Computed values

- Li2GaBSe4 (I-4): optB86b-vdW atomic volume 20.7 A^3/atom